DFT results

According to hybrid DFT (HSE06), near-interface oxygen vacancy in a-HfO2/a-InGa3Zn2O8 (mixed Hf/Zn coordination (2 Hf, 1 Zn), 0.9 Å inside a-HfO2 from interface 2) (remark: one site in one model; one charge is only metastable; not converged with the cell's size; a lower structure may be missing; this method missed its lab check; includes rebonding) has a mass-weighted displacement ΔQ between the charge states (+2/0) of 16.6 amu^½ Å. According to DFT (PBEsol), monoclinic (P21/c) Hf0.5Zr0.5O2 with Gd on 6.25% of the cation sites, Ga on 6.25% of the cation sites and compensating vacancies on 3.12% of the O sites (stress-free, one quasi-random Hf14Zr14Gd2Ga2O62 cell) (remark: not checked against measurements) has a mean optical permittivity of 4.99.